With r2SCAN on HSE06 geometries, we obtain for a defect pair of interstitial hydrogen and phosphorus substituting for silicon in β-trisilicon tetranitride (charge +1, spin 1/2, about C1 symmetry, nucleus: Si with 4 N at 1.72 to 1.78 Å, 2.7 Å from the atom with the most spin, mean of 2 alike) (remark: this charge is never the stable one; the isotropic part lacks core polarization) a Fermi-contact hyperfine coupling a for silicon-29 of -3.22 MHz and a ²⁹Si dipolar hyperfine coupling T (A∥ = a_iso + 2T) of -0.49 MHz.
With DD-PBE0 on HSE06 geometries, we obtain for a substitutional titanium impurity in elemental silicon (charge -1, spin 1/2, about D2d symmetry, nucleus: Si with 3 Si at 2.33 to 2.34 Å and 1 Ti at 2.50 Å, 2.5 Å from the atom with the most spin, mean of 4 alike) (remark: sensitive to the k-mesh; the isotropic part lacks core polarization) a Fermi-contact hyperfine coupling a for silicon-29 of 25.7 MHz and a ²⁹Si dipolar hyperfine coupling T (A∥ = a_iso + 2T) of 1.28 MHz.
With DD-PBE0 on HSE06 geometries, we obtain for N on O's site next to P on Si's site in alpha-quartz SiO2 (P3221) (charge -1, spin 1/2, about C1 symmetry, nucleus: Si with 4 O at 1.60 to 1.63 Å, 2.98 Å from the atom with the most spin) (remark: this charge is never the stable one; the isotropic part lacks core polarization) a Fermi-contact hyperfine coupling a for silicon-29 of 14.6 MHz and a ²⁹Si dipolar hyperfine coupling T (A∥ = a_iso + 2T) of 0.47 MHz.
With DD-PBE0 on HSE06 geometries, we obtain for a defect pair of interstitial hydrogen and a silicon vacancy in 4H-carborundum (4H polytype, charge 0, spin 3/2, on the hexagonal site of Si, about C3v symmetry, nucleus: Si with 4 C at 1.84 to 1.89 Å, 1.84 Å from the atom with the most spin, mean of 6 alike) (remark: a state with opposed spins is lower; not HSE06's ground state; the isotropic part lacks core polarization) a Fermi-contact hyperfine coupling a for silicon-29 of 9.92 MHz and a ²⁹Si dipolar hyperfine coupling T (A∥ = a_iso + 2T) of 0.15 MHz.